Simulation summary

Cl4 Fr2 O2 Pu1 [C2/m, No. 12] by r2SCAN+rVV10 => electron effective mass 18.00 m_e
(NH4)2NaVF6 [C2/m] by r2SCAN+U => electron effective mass 21.00 m_e
C2H8N2 [P21/c, No. 14] by r2SCAN+rVV10 => electron effective mass 0.71 m_e
Br6 H8 N2 Se1 [Fm-3m, No. 225] by r2SCAN+rVV10 => electron effective mass 0.34 m_e